First-principles data

The initial uptake of Mo(CO)6 with no inhibitor on bare Mo(110) versus amorphous SiO2 with 4.1 Si-CH3 per nm² (precursor supplied at 10 Pa) was studied in transition-state theory on optB88-vdW//r2SCAN+rVV10 (no better than guessing on published processes) (remark: r2SCAN+rVV10 missed its lab check on sticking probabilities; first steps on ideal surfaces, not a film's selectivity; one patch of a glass that a learned potential made; the slab may have a lower form; this approach missed its lab check on selectivity; uptake on Mo(110) may be too high), where its log10 of the uptake rate on Mo(110) over that on methylated SiO2 (150 °C) equals 11.2, its log10 of the uptake rate on Mo(110) over that on methylated SiO2 (250 °C) equals 9.6 and its log10 of the uptake rate on Mo(110) over that on methylated SiO2 (350 °C) equals 8.6.